First-principles data

1. TiV5C4 (No. 12): PBEsol E_f -0.58 eV per atom
2. Sb2Se3 (No. 14): r2SCAN+rVV10 E_f -0.26 eV per atom [experimental value: Sb2Se3 (Pnma): formation enthalpy = -128.7 kJ/mol (298.15 K, weighted average of two determinations, calorimetry)]
3. MgBe2Te3 (No. 9): r2SCAN+rVV10 equilibrium crystal shape (ECS) elongation 1.05, percentage area of the main crystallographic form in the equilibrium habit 34 %, Wulff crystal sphericity 0.904
4. orthorhombic PbZrO3, Sc dopant on a Zr site: the study of a defect (r2SCAN, along one configuration coordinate) HR factor of the defect 18.2, room-temperature linewidth of the acceptor emission band 0.573 eV
5. NaBa16Ag7Sc8O32 (No. 139): HSE06 computed band gap 3.12 eV
6. Mg8In7SbSe16S4 (No. 156): HSE06+D3 mean atomic volume 24.0 A^3/atom
7. ordered AgGa0.5Al0.5O2 (No. 164): an optimally tuned hybrid with spin-orbit coupling computed band gap 3.18 eV
8. (101)-oriented ScMoGe surface (No. 62): r²SCAN WF 3.63 eV
9. kusachiite (Bi2CuO4): r²SCAN sulfidation energy with H2S -2.05 eV per H₂S
10. Cu16Al15AsSe16S16 (C2): r2SCANh mean atomic volume 20.1 A^3/atom
11. FeSi-type RuGe: PBEsol total magnetic moment per atom 0.00 μB per atom
12. Sr16Sc7CrW8O48 (P-1): r2SCAN+U computed band gap 0.81 eV